monoclinic ZrO2, Si_Zr–Hf_Zr complex, charge -1, spin 1/2, about C1 symmetry, nucleus: O with 3 Zr at 2.08 to 2.18 Å, 2.69 Å from the atom with the most spin | DFT-HSE06 | site-projected net spin of p character (PAW sphere) 0.015 electrons
Si2H6* → 2 SiH3* over Cl-covered, Si-terminated NiSi2(111) at an Cl density of 9.5 nm⁻², in-plane cell area 1.15 nm² | harmonic transition-state theory on r²SCAN+rVV10//rev-vdW-DF2 (remark: the same calculation in rev-vdW-DF2 missed its lab check on clean surfaces' barriers; the surface itself rearranges; the layer rearranges into a higher form than its reference, and a lower one may exist; no saddle, and the path may rise further) | log10 of the forward rate constant in s⁻¹ at 200 °C -27.2 | log10 of the forward rate constant in s⁻¹ at 300 °C -20.2 | log10 of the forward rate constant in s⁻¹ at 400 °C -15.2 | log10 kb (s⁻¹ per site, unit coverages) at 300 °C -8.1 | decadic logarithm of the reactive sticking coefficient at 300 °C in the absence of blocking by the layer -33.1
individual Ca atom on a free-standing 1H-MoSe2 membrane with a single-atom Mo vacancy | rev-vdW-DF2 on r²SCAN+rVV10 geometries (remark: the same calculation in r2SCAN+rVV10 missed its lab check) | E_ads at the most favorable site, referenced to the isolated atom, positive for binding 5.67 eV | energy of the transition state for crossing the sheet, with the free atom as zero -3.51 eV | energy relative to an adatom on the pristine sheet at its deepest site -4.65 eV | energy of the penetration transition state referenced to the adatom on the pristine sheet -2.49 eV
Pd2Si (palladium silicide) (P-62m), Fe2P prototype, fully relaxed shear in the (01-10)[0001] slip system | DFT-r2SCAN (remark: past the first instability in r2SCAN) | lowest Γ-point optical mode frequency at a shear strain of 10.5% (imaginary frequencies given as negative) 0.70 THz | lowest Γ-point optical mode frequency at a shear strain of 15.8% (imaginary frequencies given as negative) -0.42 THz
β-Si3N4(0001) functionalized with 6.0 Si–H bonds per nm² and 6.0 NH per nm², one impact of a neutral 50 eV Ar atom, normal-incidence trajectory, lateral offset 0.10 Å from H (0.6 Å above top) and 0.53 Å from N (0.2 Å below top), T = 0 K, evaluated when the force on the projectile is greatest | r²SCAN molecular dynamics (remark: one trajectory, not a mean) | force experienced by the projectile 26.2 eV/Å | rNN(projectile–H) 1.50 Å | vertical distance of the projectile below the host's top atom (negative above it) -1.22 Å | E_kin of the projectile 32.58 eV
zinc-blende CdTe (F-43m), Hg on Cd's site, charge 0 | DFT-r2SCAN | Te Bader charge averaged over 4 atoms located 2.8 Å from the center of the defect -0.49 e | Cd Bader charge averaged over 11 atoms located 4.6 Å from the center of the defect 0.59 e | QTAIM charge of a single Te atom 5.4 Å away from the defect centre -0.59 e
antipolar Pbca phase of HfO2 with Cr substituted on 12.5% of the cation sites and 3.12% of the O sites vacant for charge compensation, 0 GPa, Hf28Cr4O62 quasirandom supercell, single configuration | r²SCAN+rVV10 (remark: not checked against measurements) | energy above the polar orthorhombic phase (Pca2_1) -16.0 meV per formula unit
the reaction Ir(EtCp)(chd)* → Ir(EtCp)* + chd* on Ir(211) precovered with 5.5 H per nm², 1.82 nm² cell, chd: 1,3-cyclohexadiene | harmonic transition-state theory on optB88-vdW//rev-vdW-DF2 (remark: the same calculation in rev-vdW-DF2 missed its lab check on clean surfaces' barriers; DFT didn't follow the whole path; the saddle is mainly another motion than the bond's breaking; may be too fast, as any rise to the separated fragments isn't counted) | decadic logarithm of the reactive sticking coefficient at 300 °C in the absence of blocking by the layer 0.0
aqueous wet-etch step in which water, with help from NH3, breaks the Si-O bond of the low-k OSG model Si(CH3)(OH)2-OSi(OH)3, associative attack at 1 molar etchant, with 3 more water molecules included explicitly | ωB97M-V/SMD//B3LYP-D4 (remark: this method missed its lab check) | ΔG‡ at 25 °C (maximum rise in G from the reactants or any prior minimum) 71.8 kJ mol⁻¹ | log10 of the reaction rate per bond in 1/s from the Eyring equation at 25 °C with 1 M etchant 0.2 | Eyring log(k2/M⁻¹ s⁻¹) per bond at 25 °C and infinite dilution 0.2
interstitial H near the interface of Al2SiO5 on GaN(0001), 0.3 Å into the GaN from interface 2, the N face, (000-1), of GaN against Al2SiO5, bonded to 1 N at charge +1, bonded to 1 Si at charge -1 | DFT-HSE06 (remark: one site in one model; one charge is only metastable; the H stays a proton, with its electrons on the stack's own atoms; this method missed its lab check) | thermodynamic charge transition level ε(+1/0) referenced to the GaN valence band maximum 3.78 eV | depth of the (+1/0) level below the GaN conduction band minimum -0.57 eV | ε(+1/0) − E_VBM, a-Al2SiO5 4.73 eV | CTL (+1/0) depth below the a-Al2SiO5 CBM 0.99 eV
amorphous SiO2 with one OH group to six Si (modelled as Si36O75H6), reaction Si-O + HBr → Si-Br + H-O of one molecule with one Si-O bond, at one 1.61 Å bond picked as typical, with the attacked Si bonded to 4 O, and the leaving O to 2 Si at an angle of 170° to the bond | r²SCAN+rVV10 (remark: the glass is a bond-switching model; the attacked bond doesn't fully break) | change in zero-point energy on reaction (from the free molecule and the empty glass) 0.15 eV
WO2Cl2(ads) → WO2Cl(ads) + Cl(ads) on tetragonal WSi2(112) (Si termination, Cl precoverage 8.0 nm⁻²), in-plane cell area 1.24 nm² | optB88-vdW//rev-vdW-DF2 (remark: the same calculation in rev-vdW-DF2 missed its lab check on clean surfaces' barriers; the surface itself rearranges; the layer rearranges into a higher form than its reference, and a lower one may exist; an adsorbed state may be short-lived; the layer has a lower arrangement that the search missed; the saddle has no imaginary mode on a rigid slab; may include a further rebuilding of the surface) | ETS − EIS, with the adsorbed reactant as initial state 0.13 eV
amorphous HfO2 surface at a coverage of 6.7 F atoms per nm², F atom (bonded to C, and to Hf of the surface) of intact adsorbed CHF3, at a coverage of 0.84/nm² | r²SCAN ΔSCF on r²SCAN+rVV10 geometries (remark: its lab check passed, but had no case like this; one small patch, and a learned potential made the glass; the surface is metastable, as it has a lower form) | binding energy Eb of the fluorine 1s level with respect to the vacuum level of the surface without adsorbates (calibrated to one measured line) 694.27 eV
RhSi (rhodium silicide) (Pnma), vacancy-assisted calcium migration, Si-site species + V_Si pair, cell setting b < a < c, chemical-potential range cut off by elemental precipitation or spontaneous vacancies, stability against other compounds not imposed | PBEsol on r²SCAN geometries (remark: the same calculation in r2SCAN missed its lab check; an upper bound; diffusion in real samples may be far faster) | Q with thermal equilibrium vacancies (Rh-rich limit) 2.27 eV | Q with thermal equilibrium vacancies (Si-rich limit) 4.04 eV
InP (indium phosphide) (F-43m), P-site Se at the 90° In-core Shockley partial, Burgers vector 1/6⟨112⟩, line along ⟨110⟩, glide plane (111), core structure: glide set, with the double-period reconstruction, one defect per 16.7 Å of line | DFT-r2SCAN (remark: this method missed its lab check in Si; includes the potential of a charged line, which depends on the cell) | defect–dislocation binding energy for q = +1, positive for attraction 0.51 eV
the reaction CH3CH2OH* → CH2CH2OH* + H* on Rh(111) precovered with 9.9 F per nm², 1.01 nm² cell | RPBE//rev-vdW-DF2 (remark: any barrier to entering the layer is left out) | TS energy vs. gas-phase reactant 0.68 eV